Q: What does DFT (r2SCAN) give for BeSiS3 [Pmna]?
A: The shear modulus is 20 GPa and the Young modulus is 53 GPa.

Q: What does r²SCAN+rVV10 give for CrCu3S3 [R-3]?
A: The largest atom-resolved magnetic moment is 2.91 μ_B, the saturation magnetization is 0.33 T and the energy change from FM to the most stable non-FM ordering is 8 meV per magnetic atom.